First-principles data

formula, symmetry, case, method, remark, result
wurtzite GaN, "P6₃mc, hexagonal", "defect pair of a Ga-site vacancy and a Fe-on-Ga substitution, total magnetization (μB): 2 for q = 0, 3 for q = -1", DD-r2SCAN + one-dimensional multiphonon theory with HSE06 coupling, "the spin is unsure; may be a broken-symmetry spin state; the carrier changes its orbital on the way; from an extrapolated curve; other routes probably dominate; such values missed their lab check badly, and real capture can be far faster", "direct multiphonon-emission cross section for conduction-band electron capture at 300 K, q = 0 1.4e-24 cm²"
anatase TiO2, I41/amd, "Co on Ti's site, net spin 3 μB at charge 0 and 4 μB at charge -1, in a metastable form at charge 0", HSE06 + one-dimensional multiphonon theory, "the same atoms are lower as another defect; a lower electronic state was found; the host also self-traps holes; such values missed their lab check badly, and real capture can be far faster", "hole capture cross-section σp at 300 K via direct multiphonon emission, defect charge q = -1 before capture 1.3e-14 cm²; hole capture cross-section σp at 150 K via direct multiphonon emission, defect charge q = -1 before capture 2.9e-14 cm²; hole capture cross-section σp at 450 K via direct multiphonon emission, defect charge q = -1 before capture 7.7e-15 cm²; hole capture coefficient Cp at 300 K by direct multiphonon capture, initial charge state -1 1.2e-07 cm³/s; local Arrhenius activation energy of the cross-section for capturing a hole at charge -1, near 300 K -0.03 eV"
4H-SiC, -, "defect pair of a F-on-C substitution and C on the Si site, hexagonal (h) Si site and quasicubic (k) C site, spin moment 0 μB (q = +3) and 1 μB (q = +2), metastable at q = +3", HSE06 + one-dimensional multiphonon theory, "from an extrapolated curve; other routes probably dominate; such values missed their lab check badly, and real capture can be far faster", "direct multiphonon-emission cross section for conduction-band electron capture at 300 K, q = +3 1.9e-24 cm²; direct multiphonon-emission cross section for conduction-band electron capture at 150 K, q = +3 2.5e-24 cm²; direct multiphonon-emission cross section for conduction-band electron capture at 450 K, q = +3 3.3e-24 cm²; electron capture coefficient Cn at 300 K by direct multiphonon capture, initial charge state +3 3.7e-17 cm³/s; activation energy of the electron capture cross-section near 300 K, charge state +3 0.01 eV"
monoclinic Ga₂O₃, -, "defect pair of the H interstitial and a Fe-on-Ga substitution, at the Ga site with 6 O neighbors (average distance 2.00 Å), spin moment 4 μB in the +2 charge state and 5 μB in the +1 charge state", HSE06 + one-dimensional multiphonon theory, "the pair isn't bound at some charges; the host also self-traps holes; the repulsion is overstated; such values missed their lab check badly, and real capture can be far faster", "hole capture cross-section σp at 300 K via direct multiphonon emission, defect charge q = +1 before capture 8.6e-22 cm²; hole capture cross-section σp at 150 K via direct multiphonon emission, defect charge q = +1 before capture 7.3e-24 cm²; hole capture cross-section σp at 450 K via direct multiphonon emission, defect charge q = +1 before capture 1e-20 cm²; hole capture coefficient Cp at 300 K by direct multiphonon capture, initial charge state +1 5.2e-15 cm³/s; local Arrhenius activation energy of the cross-section for capturing a hole at charge +1, near 300 K 0.17 eV"
monoclinic HfO₂, -, "defect pair of a N-on-O substitution and a N-on-O substitution, O sites: CN = 4 to Hf, d_avg = 2.20 Å, and CN = 4 to Hf, d_avg = 2.20 Å, M = 0 μB (q = 0), 1 μB (q = -1), metastable at q = 0", HSE06 + one-dimensional multiphonon theory, "one charge is never the lowest (negative U); a lower electronic state was found; the carrier changes its orbital on the way; the host also self-traps holes; other routes probably dominate; such values missed their lab check badly, and real capture can be far faster", "hole capture cross-section σp at 300 K via direct multiphonon emission, defect charge q = -1 before capture 1.9e-19 cm²; hole capture cross-section σp at 150 K via direct multiphonon emission, defect charge q = -1 before capture 2.1e-19 cm²; hole capture cross-section σp at 450 K via direct multiphonon emission, defect charge q = -1 before capture 2e-19 cm²; hole capture coefficient Cp at 300 K by direct multiphonon capture, initial charge state -1 1.3e-12 cm³/s; local Arrhenius activation energy of the cross-section for capturing a hole at charge -1, near 300 K 0.00 eV"
α-Al₂O₃, -, "Ni interstitial, total magnetization (μB): 1 for q = +1, 0 for q = 0", HISS + one-dimensional multiphonon theory with HSE06 coupling, "one vibration describes it poorly; near or past the s-wave limit, so it only shows fast capture; such values missed their lab check badly, and real capture can be far faster", "direct multiphonon-emission cross section for conduction-band electron capture at 300 K, q = +1 3.2e-12 cm²"
diamond cubic Si, "Fd3̄m, cubic", "defect pair of substitutional Ge and substitutional Au, net spin moment: 3 μB for charge 0, 2 μB for charge -1, metastable defect configuration for charge -1", DD-r2SCAN + one-dimensional multiphonon theory with HSE06 coupling, "the spin is unsure; the pair isn't bound at some charges; from an extrapolated curve; other routes probably dominate; such values missed their lab check badly, and real capture can be far faster", "direct multiphonon-emission cross section for conduction-band electron capture at 300 K, q = 0 1.3e-18 cm²; hole capture cross-section σp at 300 K via direct multiphonon emission, defect charge q = -1 before capture 1.7e-22 cm²"
β-Si3N4, P63/m, "Hf on Si's site next to a vacancy of N, on the N site with 3 Si neighbours at a mean 1.73 Å, net spin 0 μB at charge -1 and 1 μB at charge -2, in a metastable form at charge -2", HISS + one-dimensional multiphonon theory with HSE06 coupling, "other routes probably dominate; such values missed their lab check badly, and real capture can be far faster", "direct multiphonon-emission cross section for conduction-band electron capture at 300 K, q = -1 1.4e-21 cm²"